DFT results

When Fr₂LiCrCl₆ [No. 164] is calculated with r²SCAN+U+rVV10, the density of states effective mass for electrons is 11 mₑ, the effective density of states in the conduction band at room temperature is 9.1e+20 per cm³, the gap to the next-higher conduction band in the same spin channel is 0.00 eV, the mh* is 8.1 mₑ, the DOS effective mass m*_DOS (holes) is 8.2 mₑ and the 300 K effective density of valence-band states NV is 5.9e+20 per cm³.